First-principles data

formula  space group  functional  total (electronic + ionic) dielectric constant  experimental value
Co$_2$In$_2$O$_7$  I4$_1$/amd, #141  r²SCAN+U and HSE06  18.6  -
Bi$_2$AuF$_{12}$  P$\bar{1}$, #2  r²SCAN+rVV10 and HSE06  6.1  -
CsMnCl3  R-3m  r²SCAN+U+rVV10 and HSE06  7.3  -
Na$_5$VO$_5$  Pbcm, #57  r2SCAN  7.1  -
SrZn(CO$_3$)$_2$  R$\bar{3}$, #148  r2SCAN  11.4  -
K2FeF4  I4/mmm  r²SCAN+U and HSE06  8.3  -
Gd$_2$Ge$_2$O$_7$  C2/m, #12  r²SCAN and HSE06  13.8  -
Ba5Mo2O10  Cc  r²SCAN+U and PBEsol+U  24.6  -
YMnFeO$_5$  Pbam, #55  r²SCAN+U and HSE06  15.2  -
KI  Pm$\bar{3}$m, #221  r²SCAN and r²SCAN+rVV10  7.5  KI (cubic, Fm-3m): static permittivity = 4.94 (at 2 MHz)
CaZr(SO$_4$)$_3$  R3c, #161  r2SCAN  7.2  -
CoV5O12  P1  r²SCAN+U and HSE06  12.7  -
orthorhombic LiInSe$_2$  -  r²SCAN and r²SCAN+rVV10  8.1  static permittivity = 8.5 (orthorhombic)
CsAsF$_4$  P2$_1$, #4  r2SCAN  5.7  -
SrSnN$_2$  I$\bar{4}$2d, #122  r2SCAN  14.9  -
AgZn$_2$F$_5$  Cmcm, #63  r2SCAN  7.9  -
La$_2$Cu(SeO$_3$)$_4$  P2$_1$/c, #14  r²SCAN and HSE06  9.2  -
half-Heusler NbIrGe  F-43m  r2SCAN  28.0  -
P  P2/m, #10  r²SCAN and r²SCAN+rVV10  13.5  P (white, alpha-P4, I-43m): static permittivity = 4.1 (293 K)
LiNb3O8  Cmcm  r2SCAN  15.9  LiNb3O8 (P21/c): static permittivity = 34 (ceramic, at microwave frequency)
Al2SnO4  Ama2  r2SCAN  10.7  -
Sr$_3$Fe$_2$O$_5$Cl$_2$  I4/mmm, #139  r²SCAN+U and HSE06  18.3  -
BaMnGaF$_7$  C2/c, #15  r²SCAN+U and HSE06  12.5  -
NaCo(SO4)F·2H2O  P21/m  r²SCAN+U and HSE06  6.8  -